First-principles data

T-phase (P42/nmc) Hf0.5Zr0.5O2 (112) film with 8 layers of metal ions and vacuum on both sides, indexed using lattice parameters 3.6, 3.6 and 5.2 Å, alternating planes of hafnium and zirconium, uptake of 3 HCl per 37 Å² cell on each face by r2SCAN+rVV10 (remark: not checked against measurements; it may have no barrier to the lower form; only metastable) -> effective coordination number in cation layer 1 (counted from the surface, mean of both faces) 7.2, effective coordination number in cation layer 2 (counted from the surface, mean of both faces) 6.2, effective coordination number in cation layer 3 (counted from the surface, mean of both faces) 7.4, effective coordination number in cation layer 4 (counted from the surface, mean of both faces) 6.65
T-phase (P42/nmc) ZrO2 (112) film with 8 layers of metal ions and vacuum on both sides, 3.6 × 3.6 × 5.2 Å cell setting, surface peroxide formed by adding 1 O per face per 37 Å² cell by r2SCAN+rVV10 (remark: not checked against measurements) -> effective coordination number in cation layer 1 (counted from the surface, mean of both faces) 5.8, effective coordination number in cation layer 2 (counted from the surface, mean of both faces) 6.7, effective coordination number in cation layer 3 (counted from the surface, mean of both faces) 7.3, effective coordination number in cation layer 4 (counted from the surface, mean of both faces) 6.4
a free-standing (100) film of 8 cation layers cut from tetragonal (P42/nmc) HfO2, indexed on a 3.6 × 3.6 × 5.2 Å cell, with 1 × (O replaced by 2 Cl) on each face per 37 Å² cell by r2SCAN+rVV10 (remark: not checked against measurements; it may have no barrier to the lower form; only metastable) -> effective coordination number in cation layer 1 (counted from the surface, mean of both faces) 5.8, effective coordination number in cation layer 2 (counted from the surface, mean of both faces) 6.55, effective coordination number in cation layer 3 (counted from the surface, mean of both faces) 6.9, effective coordination number in cation layer 4 (counted from the surface, mean of both faces) 6.8